K2ZrTaS6 in Fm-3m, No. 225 | GGA-PBEsol | VRH Poisson's ratio 0.288 | polycrystalline longitudinal sound velocity 5.777 km s⁻¹ | transverse sound velocity v_t of the polycrystalline aggregate 3.153 km s⁻¹ | Debye characteristic temperature from elastic data 365.5 K